compound  space group  method  mean atomic volume [A^3/atom]
Ca3 N1 Tl1  P63/mmc, No. 194  r2SCAN+rVV10  25.2